DFT results

formula & space group & method & wavelength of the reflectance dip [nm] & reflectivity at the dip wavelength [%] \\
\hline
La4Ir3 & R-3m & r²SCAN & 570 & 46 \\